Calculated properties

- Ti10CoSb5 (I422): DFT-r2SCAN N(EF) with SOC 0.76 per eV per atom
- Pd12PtCu3 (P4/mmm): DFT-r2SCAN N(EF) with SOC 1.23 per eV per atom
- Ru2Rh4Pt3 (C2/m): DFT-r2SCAN N(EF) with SOC 1.01 per eV per atom, spin-orbit-corrected cohesive energy E_coh 5.44 eV atom⁻¹
- Ca3Pt2Sn4 (C2/m): DFT-r2SCAN N(EF) with SOC 0.39 per eV per atom
- TlRhIO6 (P312): DFT-r2SCAN N(EF) with SOC 0.48 per eV per atom
- Hf5Sb (C2/m): DFT-r2SCAN N(EF) with SOC 0.76 per eV per atom
- Ag7Te2Se2 (Cm): DFT-r2SCAN N(EF) with SOC 0.43 per eV per atom
- ScNiIrGa (I-4m2): DFT-r2SCAN N(EF) with SOC 0.31 per eV per atom